With r²SCAN, we obtain for NbMnFe in Imma a calculated bandgap of 0.00 eV.

Calculations on Pt5ZnP in P4/mmm (at 10 GPa) with r²SCAN yield a calculated bandgap of 0.00 eV.